Relaxed structures from a DFT study of interstitial H near the interface of amorphous Al2O3 on amorphous Si3N4

They can include metastable forms and reference structures, such as a clean host or a free molecule. Learned potentials proposed many of the starting structures, and made any amorphous part.

A periodic cell (Al104HN144O156Si108, net moment 1 μB), relaxed in HSE06:
513
Lattice="11 11 0 -11 11 0 0 0 22.616" pbc="T T T"
Si 0.893 6.156 0.119
O 0.117 4.705 0.225
N 4.549 4.794 0.221
Si -5.148 12.147 0.205
Si 5.855 12.1 0.227
N -4.373 13.676 0.18
N 6.617 13.653 0.22
Si 0.89 17.142 0.159
O 0.142 15.68 0.25
N 4.548 15.818 0.31
N -0.256 1.89 0.381
N 0.136 21.199 0.424
O 0.001 7.44 0.528
N 0.106 10.17 0.475
N -0.237 12.877 0.455
O 0.036 18.478 0.509
Al 2.011 9.863 0.638
Al -8.993 9.868 0.74
Si -4.977 15.182 0.727
Si -0.843 19.845 0.695
N 2.288 3.191 0.764
Si -0.854 8.806 0.777
N 2.322 14.154 0.826
Si 6.027 15.175 0.784
Al -2.202 2.308 0.913
Al -2.154 13.347 0.959
N 2.231 5.985 1.129
O -2.35 11.537 1.106
O 8.646 11.502 1.064
Si -7.835 12.712 1.054
Si 3.18 12.65 1.108
Si 3.18 4.574 1.229
Si 3.368 7.261 1.234
N 2.203 16.968 1.206
N 6.927 9.109 1.329
N -4.136 9.213 1.279
N 1.972 11.53 1.331
N -9.033 11.585 1.321
Si 3.172 15.559 1.316
Si 3.271 18.279 1.413
Si 0.296 0.622 1.492
Si 0.313 11.58 1.563
N -2.203 17.005 1.639
N -2.238 5.98 1.786
N 2.571 8.631 1.792
N 6.127 11.549 1.81
N -4.881 11.657 1.813
N -8.567 8.641 2.023
Si 7.546 10.647 1.953
Si -3.496 10.721 1.963
N 4.769 6.954 2.208
N -1.474 19.958 2.246
N -4.55 15.632 2.312
N -4.542 4.614 2.381
N -6.312 6.995 2.357
Si 5.889 8.309 2.45
Si -5.237 8.448 2.372
N -1.432 8.832 2.373
N -6.974 12.875 2.533
N -2.15 3.029 2.634
N 4.008 12.698 2.621
Si -2.836 15.717 2.644
Si -2.315 18.454 2.598
Si -2.435 7.452 2.679
N -2.151 14.14 2.674
Si -2.83 4.62 2.762
N 3.687 4.494 2.938
N -6.259 9.664 2.986
Si 4.973 11.289 3.042
Si -6.082 11.441 3.007
N 3.731 15.402 2.995
N -0.092 0.313 3.132
Si 5.126 5.466 3.106
N 4.825 9.505 3.081
N -0.065 11.223 3.196
Si 5.129 16.449 3.163
N 7.12 7.461 3.306
N -4.025 7.737 3.286
Si 3.175 9.053 3.333
Si -7.87 9.329 3.432
Si -1.31 10.065 3.639
Si 9.707 10.094 3.578
N 8.097 10.718 3.618
N -2.909 10.752 3.632
Si -7.625 13.953 3.689
Si 3.395 13.836 3.752
N 1.66 2.549 3.935
H 2.471 6.857 3.946
N -8.212 10.975 3.899
N 1.717 13.362 4.008
N -1.484 18.173 4.025
N 2.725 10.557 4.055
Si 1.366 11.663 4.143
Si -9.708 11.852 4.061
N 0.377 15.848 4.113
N 0.296 5.037 4.338
N -2.041 7.047 4.303
Si -2.075 2.897 4.397
N 2.704 7.735 4.396
Si -2.127 14.103 4.431
N -2.564 15.955 4.426
N -2.413 4.621 4.505
N -5.399 11.701 4.54
N 5.61 11.617 4.574
Si -3.902 6.862 4.698
N -5.305 16.692 4.738
Si -0.81 16.781 4.676
Si -3.738 17.432 4.678
N -5.229 5.76 4.767
Si -1.145 5.729 4.924
Si 0.722 3.504 5.024
Si 7.224 11.35 4.979
Si -3.781 11.462 4.961
Si 0.737 14.487 4.967
N -8.218 8.822 5.107
N -0.987 9.437 5.218
N -0.949 20.482 5.156
N 7.733 13.059 5.289
N -3.331 13.208 5.274
N -6.99 13.804 5.317
N 4.068 13.736 5.364
N -0.688 2.645 5.462
N -0.764 13.778 5.496
Si -8.297 10.517 5.589
Si -1.643 18.941 5.566
N -9.856 11.261 5.694
Si -1.827 8.043 5.838
Si 2.695 10.287 5.814
N 1.174 11.195 5.795
Si 4.894 12.31 5.927
Si -6.119 12.405 5.881
N -3.338 18.454 5.979
N -3.551 7.608 6.144
Si 2.882 7.893 6.093
N -0.705 17.664 6.19
N -0.841 6.713 6.307
N 7.225 10.259 6.349
Si 5.185 5.643 6.364
N -3.797 10.387 6.378
Si -0.126 10.391 6.421
Si 5.25 16.538 6.407
Si -0.128 21.404 6.363
N 1.509 3.8 6.489
N 1.533 14.692 6.494
Si 2.961 18.852 6.478
N 4.564 7.405 6.637
N -7.2 11.31 6.613
Si 3.196 3.505 6.665
N -6.368 7.246 6.747
N 3.82 11.237 6.681
Si 3.208 14.406 6.703
Si -3.843 13.947 6.786
Si 7.209 13.869 6.769
N 3.756 5.056 6.941
N 3.82 15.949 7.01
Si 7.199 8.63 7.098
N -1.25 11.526 7.062
N 9.745 11.48 7.084
Si -0.937 2.135 7.173
N 1.845 6.904 7.204
Si -3.918 8.817 7.215
N 6.078 12.615 7.177
N -4.981 12.688 7.17
Si -0.965 13.194 7.173
N -4.757 15.436 7.219
N 6.303 15.357 7.217
N 1.866 17.736 7.217
Si 0.192 6.598 7.618
Si 8.361 10.667 7.562
Si -2.621 10.753 7.563
Si 0.188 17.518 7.572
N 0.462 20.413 7.62
N -2.206 9.016 7.668
N 8.796 8.977 7.697
N 0.437 9.443 7.724
N -2.339 2.909 7.777
N -7.813 9.001 7.835
N -2.394 13.911 7.793
Si 0.886 3.976 8.125
N 3.52 13.499 8.139
N -7.517 13.58 8.092
Si 0.901 14.929 8.104
Si 2.941 5.946 8.16
Si 4.526 8.072 8.205
Si -7.481 11.881 8.208
Si 2.964 16.832 8.208
Si -6.469 8.01 8.266
Si 3.517 11.778 8.279
N 0.284 2.418 8.437
N -0.294 5.117 8.455
N 6.191 8.41 8.549
N 3.336 9.194 8.464
N 0.225 13.423 8.481
N -0.278 16.081 8.451
N -4.877 8.515 8.64
Si -9.169 9.678 8.63
Si -0.823 19.862 8.635
Si -0.85 8.896 8.709
Si 1.806 9.725 8.783
N -8.958 11.353 8.807
Si 6.278 12.134 8.828
Si -4.758 12.16 8.813
N 1.991 11.401 8.881
N 2.175 4.678 8.995
N -0.357 7.387 9.037
N -3.419 11.062 9.047
Si -4.974 15.118 9.002
Si 6.043 15.071 8.997
N 2.177 15.595 9.034
N -0.31 18.364 8.984
N 7.617 11.054 9.057
N 3.893 6.851 9.32
Si -2.687 3.295 9.437
N -6.248 11.525 9.378
N 4.793 11.551 9.427
N 3.81 17.888 9.397
N -3.502 4.86 9.543
N -4.302 13.6 9.537
N 6.742 13.583 9.537
Si -2.717 14.298 9.454
N -3.503 15.865 9.541
Si 3.258 3.498 9.561
Si 3.274 14.419 9.589
Si 1.192 1.579 9.666
Si 1.142 12.603 9.717
Si -0.389 17.012 9.946
Si -0.427 6.017 9.968
N -1.155 9.822 10.046
N -6.327 15.324 9.998
N 4.681 15.315 9.988
N -1.057 20.828 9.968
Si 6.224 8.473 10.288
N 1.608 20.181 10.262
Si -4.863 8.482 10.368
N 1.508 9.206 10.393
Si 8.408 10.356 10.44
Al 3.134 8.269 10.498
Si -2.677 10.387 10.474
N 2.321 2.526 10.596
Al -7.961 8.125 10.711
N 2.317 13.503 10.663
N -1.636 3.122 10.787
O 6.315 6.787 10.834
N -1.67 14.133 10.803
Si -3.367 5.752 10.896
O -4.722 6.779 10.854
N -6.355 9.139 10.895
Si -3.345 16.767 10.883
O -1.755 17.108 10.94
N 0.282 0.888 10.961
Al 4.533 5.878 10.965
O -1.794 6.136 10.958
N 4.795 9.154 10.962
Si 0.235 10.119 11.03
Si -6.467 10.892 10.955
Si 4.64 10.89 10.969
N 0.21 11.904 10.993
Al 4.547 16.808 11.034
Si 0.316 21.099 10.953
O 0.697 5.842 11.071
O 0.747 16.907 11.061
N 7.531 9.059 11.192
N -3.574 9.102 11.254
Si -1.154 1.653 11.552
Si -1.217 12.667 11.578
N -2.436 11.534 11.666
N 8.67 11.476 11.666
O 3.431 7.016 11.836
O -7.805 11.182 11.89
O 3.414 17.901 11.947
O 3.305 11.143 11.96
N 5.717 11.491 12.141
N -5.369 11.441 12.15
Al -8.387 12.827 12.287
Al 2.66 12.785 12.329
Al -1.761 4.089 12.371
O -3.373 4.988 12.43
Al -1.765 15.11 12.374
O -3.365 16.014 12.422
O 0.014 20.652 12.431
O -0.09 9.75 12.521
O 4.918 5.228 12.763
Al 0.923 5.829 12.771
O 4.943 16.191 12.812
Al 0.96 16.815 12.765
Al -3.688 11.334 12.914
Al 7.377 11.337 12.898
Al -3.72 8.487 13.02
Al 7.293 8.489 12.966
O -7.036 13.798 13.083
O 3.995 13.781 13.12
O -1.17 2.389 13.159
O -1.223 13.389 13.184
O 1.953 4.459 13.346
O -0.467 4.768 13.291
O -0.43 15.749 13.264
Al 4.263 7.303 13.396
Al -6.262 10.235 13.417
Al 4.726 10.244 13.361
Al -5.702 12.768 13.45
O 1.983 15.455 13.375
Al -6.718 7.253 13.477
O -4.854 7.254 13.491
O 6.145 7.277 13.462
Al 5.36 12.768 13.456
O 1.409 1.737 13.704
O 1.092 7.233 13.699
O 1.415 12.724 13.719
O 1.138 18.217 13.696
Al -1.063 20.743 13.707
Al -4.525 5.5 13.823
O -2.151 8.286 13.848
Al -1.107 9.745 13.824
Al -4.55 16.532 13.782
O -2.119 19.289 13.79
Al 0.58 3.388 13.909
Al 3.656 4.448 13.909
O -7.093 8.861 13.916
O -4.416 9.865 13.936
O 6.629 9.874 13.897
Al 0.606 14.381 13.918
O 3.93 8.884 13.962
O -3.972 12.792 13.959
O 7.096 12.799 13.952
Al 3.675 15.411 13.96
O 8.755 10.932 14.247
O -2.307 10.938 14.268
O -6.553 11.587 14.498
O 4.502 11.583 14.489
O 3.765 6.199 14.711
Al -2.234 12.746 14.84
Al 8.794 12.733 14.841
O 3.807 17.173 14.793
O 0.269 20.87 14.898
Al 0.859 8.202 15.037
O 0.239 9.865 14.982
Al -10.013 11.551 15.032
Al 0.879 19.206 15.016
O -3.158 5.979 15.094
Al 0.976 11.55 15.054
O -5.068 15.319 15.132
O -3.146 16.992 15.058
O 5.946 15.289 15.165
Al -2.206 7.423 15.432
Al -2.184 18.434 15.38
O -2.261 3.432 15.508
O -2.271 14.448 15.5
O 3.383 3.711 15.648
Al -3.56 10.283 15.594
Al 7.463 10.273 15.555
O -0.502 1.278 15.706
O 0.538 3.594 15.69
O -0.527 12.269 15.71
O 0.539 14.584 15.701
O 3.381 14.689 15.685
O -0.473 18.389 15.95
O -0.494 7.387 15.972
O -8.687 11.14 16.108
O 2.32 11.15 16.108
Al -3.558 15.596 16.149
Al -3.54 4.577 16.195
Al 3.101 6.782 16.195
O 2.177 8.283 16.201
Al -6.776 11.283 16.216
Al 4.249 11.26 16.192
O 2.19 19.28 16.199
O 8.114 8.78 16.323
Al 3.1 17.767 16.256
O -2.906 8.786 16.364
O -2.862 11.882 16.443
O 8.162 11.872 16.425
O -5.001 10.698 16.487
O 6.033 10.678 16.491
Al -6.059 14.489 16.493
Al 4.946 14.467 16.518
O 1.759 5.699 16.602
O 1.755 16.687 16.621
Al -0.941 3.575 16.659
Al 1.969 3.944 16.675
Al -0.951 14.591 16.651
Al 1.963 14.931 16.707
O -6.142 12.784 16.895
O 4.89 12.761 16.886
Al 0.157 6.277 17.18
Al 0.17 17.305 17.193
Al -8.696 9.726 17.257
Al 2.307 9.728 17.251
Al -4.404 12.329 17.308
Al 6.627 12.321 17.297
O -4.212 14.212 17.336
O -1.233 5.185 17.352
Al -1.112 11.815 17.364
Al 9.913 11.808 17.35
O 6.814 14.203 17.372
O -1.208 16.199 17.372
O -4.183 16.682 17.535
O -4.202 5.679 17.575
O 4.185 6.814 17.578
O -7.051 10.126 17.598
O 3.962 10.106 17.568
O 4.158 17.82 17.66
O -1.408 2.482 17.974
O -1.422 13.499 17.955
O -1.489 10.213 18.116
O 9.562 10.19 18.053
O -6.464 15.189 18.087
O 4.545 15.155 18.111
Al -5.15 6.972 18.243
Al 5.863 6.982 18.174
Al 8.217 8.953 18.213
O 0.488 0.795 18.35
O 1.498 3.419 18.299
O -4.641 8.611 18.329
O 6.381 8.609 18.286
Al -2.81 8.954 18.263
O 1.512 14.409 18.334
O 0.449 11.817 18.38
O 1.305 9.284 18.585
Al -5.595 10.111 18.609
Al 5.441 10.116 18.554
O 1.327 20.25 18.593
Al -4.689 15.359 18.734
O 0.771 6.433 18.802
O -4.291 11.381 18.846
O 6.734 11.395 18.837
Al 6.301 15.343 18.767
O 0.788 17.429 18.825
O -2.016 18.443 18.811
O -2.058 7.444 18.878
Al 3.677 6.18 19.206
Al -0.034 10.3 19.311
Al -1.777 16.754 19.337
Al 3.671 17.195 19.296
Al -0.025 21.275 19.27
Al 1.482 1.905 19.405
Al -1.816 5.763 19.416
Al 1.463 12.901 19.446
Al -1.794 3.147 19.529
Al -1.787 14.152 19.516
O -3.09 4.463 19.624
Al -6.98 14.368 19.642
O -3.073 15.47 19.58
O -7.729 12.789 19.69
O 3.259 12.773 19.712
Al 4.014 14.353 19.661
O -0.658 4.459 19.776
O -5.617 6.13 19.835
O 5.391 6.137 19.774
Al 1.276 7.822 19.82
O -0.641 15.441 19.779
Al 1.1 4.801 19.901
O 3.089 7.702 19.866
Al 1.107 15.785 19.945
Al 1.274 18.806 19.859
O 2.945 4.79 19.958
O 2.952 15.777 19.996
O 3.083 18.697 19.987
O 8.009 9.433 20.093
O 4.557 10.162 20.104
O -3.031 9.424 20.188
O -6.478 10.149 20.152
O -5.292 14.426 20.164
O 5.698 14.414 20.205
Al -3.101 11.301 20.301
Al 7.908 11.282 20.291
O -2.879 13.086 20.339
O -0.131 8.771 20.412
O 9.799 11.246 20.438
O 8.129 13.078 20.383
O -0.126 19.773 20.407
O -1.228 11.238 20.496
Al -1.773 19.156 20.586
Al -1.767 8.156 20.654
O -9.582 11.51 20.685
O 1.375 11.503 20.711
O 1.047 3.127 20.897
Al 3.353 11.32 20.934
O 1.064 14.116 20.946
Al -7.665 11.331 20.951
O 1.145 6.301 21.136
O -1.904 6.421 21.134
Al 4.12 8.671 21.056
O -1.885 17.423 21.059
Al -6.9 8.683 21.166
Al -3.767 14.405 21.196
Al 7.224 14.397 21.227
O 1.15 17.276 21.171
O 5.929 8.075 21.426
O -5.113 8.073 21.475
Al -0.049 0.48 21.682
Al -0.079 11.473 21.743
Al 5.357 6.303 21.769
O 2.865 9.721 21.763
O -4.247 11.097 21.771
O 6.763 11.052 21.78
Al -5.679 6.323 21.887
O -8.117 9.752 21.88
Al 7.084 9.22 22.12
Al -3.919 9.256 22.075
O -4.139 16.248 22.175
O -2.214 3.726 22.294
O -4.151 5.269 22.264
O 3.899 7.343 22.293
O -2.113 8.719 22.341
O -2.187 14.71 22.268
O -2.106 19.733 22.267
N 4.2 12.135 22.428
N -6.802 12.18 22.403
Si 0.794 3.221 22.548
O -7.119 7.423 22.487
Al -2.263 16.464 22.497
Al -2.275 5.471 22.593
Si 0.826 14.198 22.605
